Calculated properties

isolated W atom on a suspended pristine GaSe monolayer by r²SCAN+rVV10 (remark: not checked against measurements; the top is a crossing of two electronic states) -> barrier to pass through the sheet from its deepest site 3.56 eV
clean bixbyite Y₂O₃(111), ligand transfer O* + SOCl2 → O-SOCl* + Cl*, which hands Cl to a top Y atom (originally bonded to 5 O), in-plane supercell area: 1.94 nm2 by HSE06-D3(BJ)//r²SCAN+rVV10 (remark: not checked against measurements) -> adsorption energy before reaction (negative if bound) -1.46 eV, reaction energy (from the separated reactants to the product) -2.24 eV